{"formula": "Lu6AlGaN2", "sg": "Fm-3m", "case": "on the lattice of Sc6AlGaN2", "xc": "LDA", "density of states within about 0.2 eV of the Fermi energy [states/eV per atom]": 0.302}
{"formula": "trigonal HfNb3C2N2", "sg": "P3m1", "xc": "SCAN", "density of states within about 0.2 eV of the Fermi energy [states/eV per atom]": 0.386}
{"formula": "orthorhombic Hg2Al", "sg": "Cmmm", "xc": "SCAN+rVV10", "remark": "doubtful: it relaxed to a cell whose proportions differ from the given one's by over 8%", "density of states within about 0.2 eV of the Fermi energy [states/eV per atom]": 0.348}
{"formula": "L12 Ni3Ge", "sg": "Pm-3m", "case": "-4.5% biaxial strain in the (111) plane", "xc": "LDA+SOC", "remark": "doubtful: the average over energy may be far from the value at the Fermi level itself, and can even change the other way", "density of states within about 0.2 eV of the Fermi energy [states/eV per atom]": 0.522}
{"formula": "B2 CoSi", "case": "-2.25% biaxial strain in the (001) plane", "xc": "GW (G0W0 from PBE)", "density of states within about 0.2 eV of the Fermi energy [states/eV per atom]": 0.577, "spin polarisation of the electronic states near the Fermi level [%]": -31.45}
{"formula": "tetragonal CaCoMnGe2", "sg": "I-4m2", "xc": "PBEsol+SOC", "density of states within about 0.2 eV of the Fermi energy [states/eV per atom]": 0.531, "maximum local spin moment [μ_B]": 2.695, "maximum absolute m_orb over all atomic sites [μ_B]": 0.040}
{"formula": "Pt2SSe3", "sg": "Cm", "case": "at 2 GPa", "xc": "LDA", "density of states within about 0.2 eV of the Fermi energy [states/eV per atom]": 0.227}
{"formula": "hexagonal CaRh3SnGe", "sg": "P-6m2", "xc": "N12-SX", "remark": "doubtful", "density of states within about 0.2 eV of the Fermi energy [states/eV per atom]": 0.331}